Simulation summary

We ran r2SCAN on CuIn3P2S2 (space group Fmm2, no. 42) and found that its compression modulus is 67 GPa. We ran r2SCAN on ZrTi5C6 (space group C2/m, no. 12) and found that its average volume per atom is 10.7 Å³ per atom.